{"compound": "TaCoRhIr", "space_group": "Pmmm", "method": "r²SCAN", "elastic stiffness constant C11 [GPa]": 443, "elastic stiffness constant C12 [GPa]": 228, "elastic stiffness constant C13 [GPa]": 205, "elastic stiffness constant C22 [GPa]": 351, "elastic stiffness constant C23 [GPa]": 182, "elastic stiffness constant C33 [GPa]": 384}
{"compound": "Sr6YRh(BO3)6", "space_group": "R-3", "method": "r²SCAN", "elastic stiffness constant C15 [GPa]": 6.2}
{"compound": "La4MgCo", "space_group": "F-43m", "method": "r²SCAN", "elastic stiffness constant C11 [GPa]": 48.7, "elastic stiffness constant C12 [GPa]": 35.5, "elastic stiffness constant C44 [GPa]": 16.4}
{"compound": "Ba6RhPt", "space_group": "R-3", "method": "r²SCAN", "elastic stiffness constant C15 [GPa]": -0.9}
{"compound": "Ir3Zn5", "space_group": "Cmmm", "method": "r²SCAN", "elastic stiffness constant C44 [GPa]": 97.2, "elastic stiffness constant C55 [GPa]": 70.4, "elastic stiffness constant C66 [GPa]": 104}
{"compound": "monoclinic ErO(OH)", "method": "r²SCAN", "elastic stiffness constant C11 [GPa]": 213, "elastic stiffness constant C12 [GPa]": 85.8, "elastic stiffness constant C13 [GPa]": 95.2, "elastic stiffness constant C22 [GPa]": 207, "elastic stiffness constant C23 [GPa]": 64.2, "elastic stiffness constant C33 [GPa]": 230}
{"compound": "Er2Cu(SO4)2(TeO3)2", "space_group": "P-1", "method": "r²SCAN", "elastic stiffness constant C44 [GPa]": 38.3, "elastic stiffness constant C55 [GPa]": 52.6, "elastic stiffness constant C66 [GPa]": 33.3, "elastic stiffness constant C14 [GPa]": 7.0, "elastic stiffness constant C15 [GPa]": 1.8, "elastic stiffness constant C16 [GPa]": 11.2}
{"compound": "Y4Au3Al", "space_group": "Pmm2", "method": "r²SCAN", "elastic stiffness constant C11 [GPa]": 95.8, "elastic stiffness constant C12 [GPa]": 65.0, "elastic stiffness constant C13 [GPa]": 59.5, "elastic stiffness constant C22 [GPa]": 122, "elastic stiffness constant C23 [GPa]": 72.5, "elastic stiffness constant C33 [GPa]": 133}
{"compound": "BaRuF6", "space_group": "P-1", "method": "r²SCAN", "elastic stiffness constant C24 [GPa]": 2.5, "elastic stiffness constant C25 [GPa]": 7.7, "elastic stiffness constant C26 [GPa]": -0.2, "elastic stiffness constant C34 [GPa]": 3.0, "elastic stiffness constant C35 [GPa]": 1.2, "elastic stiffness constant C36 [GPa]": 2.7}
{"compound": "Ba2AuGa2", "space_group": "C2/c", "method": "r²SCAN", "elastic stiffness constant C44 [GPa]": 14.3, "elastic stiffness constant C55 [GPa]": 25.7, "elastic stiffness constant C66 [GPa]": 17.1, "elastic stiffness constant C15 [GPa]": 3.0, "elastic stiffness constant C25 [GPa]": 2.9, "elastic stiffness constant C35 [GPa]": -7.9}
{"compound": "BaCr2(SeO3)4", "space_group": "P-1", "method": "r2SCAN+U", "elastic stiffness constant C45 [GPa]": 5.5, "elastic stiffness constant C46 [GPa]": -1.8, "elastic stiffness constant C56 [GPa]": 7.7}
{"compound": "C18H24CdN10O6", "space_group": "P-1", "method": "r2SCAN+rVV10", "elastic stiffness constant C44 [GPa]": 6.8, "elastic stiffness constant C55 [GPa]": 6.8, "elastic stiffness constant C66 [GPa]": 9.0, "elastic stiffness constant C14 [GPa]": 1.5, "elastic stiffness constant C15 [GPa]": 0.1, "elastic stiffness constant C16 [GPa]": 2.6}
{"compound": "Sc3Ni11Si4", "space_group": "P6_3/mmc", "method": "r²SCAN", "elastic stiffness constant C11 [GPa]": 279, "elastic stiffness constant C12 [GPa]": 133, "elastic stiffness constant C13 [GPa]": 116, "elastic stiffness constant C33 [GPa]": 310, "elastic stiffness constant C44 [GPa]": 73.6}
{"compound": "BaMnRuAs2", "space_group": "I-4m2", "method": "r²SCAN", "elastic stiffness constant C11 [GPa]": 126, "elastic stiffness constant C12 [GPa]": 42.1, "elastic stiffness constant C13 [GPa]": 52.2, "elastic stiffness constant C33 [GPa]": 100, "elastic stiffness constant C44 [GPa]": 38.6, "elastic stiffness constant C66 [GPa]": 51.2}
{"compound": "Chevrel-phase ErMo6Se8", "method": "r²SCAN", "elastic stiffness constant C15 [GPa]": 3.4}
{"compound": "Ti2InN", "space_group": "R3m", "method": "r²SCAN", "elastic stiffness constant C11 [GPa]": 284, "elastic stiffness constant C12 [GPa]": 63.6, "elastic stiffness constant C13 [GPa]": 97.5, "elastic stiffness constant C33 [GPa]": 270, "elastic stiffness constant C44 [GPa]": 95.1, "elastic stiffness constant C14 [GPa]": -8.8}